Calculated properties

cubic diamond (C), substitutional N impurity neighboring a substitutional N impurity (NC–NC), charge +1, spin 1/2, about D3d symmetry, nucleus: C with 4 C at 1.53 to 1.54 Å, 2.37 Å from the atom with the most spin, mean of 6 alike / HSE06 / ¹³C hyperfine tensor eigenvalue with the smallest absolute value: 10.2 MHz / middle principal component of the carbon-13 HFC tensor (ordered by magnitude): 10.5 MHz / largest-magnitude principal component of the carbon-13 HFC tensor: 17.0 MHz / part of the ¹³C hyperfine constant a_iso due to core-electron spin polarization: -1.72 MHz